DFT results

Calculations on AgCrF₇ (C2/m, No. 12) (element: Ag) with r²SCAN+U+V (U and V by linear response) yield a largest magnetic moment on any atom calculated with r2SCAN+U+V of 0.95 μ_B.